Simulation summary

Crystal & Symmetry & Theory & Enthalpy of formation [eV per atom] \\
\hline
Pd3Pb3Bi4 & Fmmm & r2SCAN+rVV10 & -0.17 \\